DFT results

At the r2SCAN level, the La-Ir-Cu-In compound La3Ir2CuIn3 [P-62m] shows a quadrupole coupling size (Ir) of 604 MHz and a highest NQR line (Ir) of 302 MHz. At the r2SCAN level, the Hf-Zr-Ti-Ir compound HfZrTiIr [Imm2] shows a field gradient Vzz (Hf) of -9.57 ×10²¹ V/m², a field gradient's asymmetry (Hf) of 0.33, a quadrupole coupling size (Hf) of 780 MHz and a highest NQR line (Hf) of 165 MHz. According to r2SCAN + spin-orbit coupling, HfTiFe [Imma] has a magnetic anisotropy constant of 0.96 MJ/m³ and a magnetic anisotropy energy of 0.29 meV per magnetic atom. At the r2SCAN level, the 197Au Mössbauer spectrum of Hf-Co-Au compound Hf3Co2Au [P4/mmm] shows a quadrupole splitting (Au) of -0.99 mm/s, a field gradient Vzz (Au) of -9.33 ×10²¹ V/m² and a field gradient's asymmetry (Au) of 0.00. At the r2SCAN + spin-orbit coupling level, MnNi7As2 (manganese nickel arsenide) [I4/mmm] shows an orbital moments (spins along c, Mn) of 0.015 μB and an orbital moments (spins along a, Mn) of 0.015 μB. At the r2SCAN level, the 197Au Mössbauer spectrum of Ba-Au-Zn compound BaAuZn [C2/m] shows a quadrupole splitting (Au) of 2.01 mm/s, a field gradient Vzz (Au) of 18.7 ×10²¹ V/m² and a field gradient's asymmetry (Au) of 0.30. According to r2SCAN, Ca5Ge2Bi [I4/mcm] has a nearest neighbours (Ge–Ge) of 2.67 Å, a nearest neighbours (Ca–Ge) of 3.08 Å and a nearest neighbours (Ca–Bi) of 3.36 Å. At the r2SCAN level, the Ti-Nb-Ir compound Ti3NbIr [P-1] shows a field gradient Vzz (Ir) of -12.5 ×10²¹ V/m² and a field gradient's asymmetry (Ir) of 0.35. According to r2SCAN, the 193Ir Mössbauer spectrum of Mg3Ir2In3 [P-62m] has a quadrupole splitting (Ir) of -0.62 mm/s, a field gradient Vzz (Ir) of -4.04 ×10²¹ V/m² and a field gradient's asymmetry (Ir) of 0.00. According to r2SCAN, the 197Au Mössbauer spectrum of Pt-Ag-Au-Zn compound PtAgAuZn [P4mm] has a quadrupole splitting (Au) of 0.81 mm/s, a field gradient Vzz (Au) of 7.65 ×10²¹ V/m² and a field gradient's asymmetry (Au) of 0.00. According to r2SCAN, the Fe-Ni-Pt compound Fe3Ni4Pt [Pmma] has a field gradient Vzz (Pt) of -3.82 ×10²¹ V/m² and a field gradient's asymmetry (Pt) of 0.21. According to HSE06 + spin-orbit coupling, electrons in SeO2 [P42/mbc] has a Seebeck coefficient at 300 K (doping 1e+18 per cm³) of -544 μV/K, a Seebeck coefficient at 300 K (doping 1e+19 per cm³) of -348 μV/K, a Seebeck coefficient at 300 K (doping 1e+20 per cm³) of -170 μV/K and a Seebeck coefficient at 300 K (doping 1e+21 per cm³) of -49 μV/K. According to r2SCAN, AgZn2MnSe4 (silver zinc manganese selenide) [I-42m] has a rms displacement at 298 K (Se, c) of 0.122 Å and a rms displacement at 298 K (Se, perpendicular to c) of 0.129 Å. At the r2SCAN + spin-orbit coupling level, the Ca-Fe-Ir compound Ca2FeIr2 [Immm] shows a magnetic anisotropy constant of 0.42 MJ/m³ and a magnetic anisotropy energy of 0.26 meV per magnetic atom. According to r2SCAN, Ca8AuP5 (calcium gold phosphide) [I-4] has a field gradient Vzz (Au) of -3.02 ×10²¹ V/m², a field gradient's asymmetry (Au) of 0.00, a quadrupole coupling size (Au) of 40.0 MHz and a highest NQR line (Au) of 20.0 MHz. According to r2SCAN + spin-orbit coupling, positive charge carriers (holes) in KHgAs (potassium mercury arsenide) [P63/mmc] (remark: The undoped crystal's own electrons and holes change the coefficient by 10 μV/K or more up to 10²⁰ per cm³ at 300 K, up to 10²⁰ at 600 K and up to 10²⁰ at 900 K, and the second set's often at heavier doping and lower temperature too. Those values, of which some even have their sign reversed, hang on the gap, and on giving electrons and holes the same relaxation time. r2SCAN usually makes a gap too narrow) has a Seebeck coefficient at 300 K (doping 1e+19 per cm³) of 8 μV/K. At the r2SCAN level, Au2HfGa [I4/mmm] shows a field gradient Vzz (Au) of -0.81 ×10²¹ V/m², a field gradient's asymmetry (Au) of 0.00, a quadrupole coupling size (Au) of 10.7 MHz, a highest NQR line (Au) of 5.35 MHz and a field gradient Vzz (Hf) of 4.45 ×10²¹ V/m². According to r2SCAN + spin-orbit coupling, YMnAlS4 [Imma] has a magnetic anisotropy constant of 0.030 MJ/m³. At the r2SCAN + spin-orbit coupling level, mobile electrons in C6H6AgBF4N4 [Pc] shows a highest power factor over relaxation time (600 K) of 19 ×10¹⁰ W/(m K² s). At the r2SCAN level, ThFeAsN [P4/nmm] shows a rms displacement along one axis at 298 K (Th) of 0.064 Å and a rms displacement along one axis at 298 K (N) of 0.074 Å. According to r2SCAN+rVV10, CsUS2 [P63/mmc] has a volume of 29.9 Å³ per atom. According to r2SCAN+rVV10, 1L-WS2 in contact with Mg(10-10) has a change of vacuum level on adding the sheet of 0.623 eV. According to r2SCAN, the 197Au Mössbauer spectrum of La-Au-Zn compound LaAuZn2 [Amm2] has a quadrupole splitting (Au) of 1.30 mm/s, a field gradient Vzz (Au) of 12.1 ×10²¹ V/m² and a field gradient's asymmetry (Au) of 0.21. According to r2SCAN, Ca3AuSn3Ge2 [P-62m] has a quadrupole coupling size (Au) of 79.7 MHz and a highest NQR line (Au) of 39.8 MHz.